Calculated properties

Q: What does r²SCANh give for MoSeTe (P3m1)?
A: The calculated widest gap in the density of states around E_F is 0.714 eV and the calculated highest occupied to lowest unoccupied eigenvalue gap is 0.714 eV.

Task: estimate the HSE06@PBE result for HfGeO₄ (Cmmm).
Answer: calculated widest gap in the density of states around E_F 3.183 eV and calculated highest occupied to lowest unoccupied eigenvalue gap 3.183 eV